Calculated properties

We ran DFT-HSE06 on B₆InN₄P₃ in Imm2, #44 and found that its calculated band gap is 0.96 eV.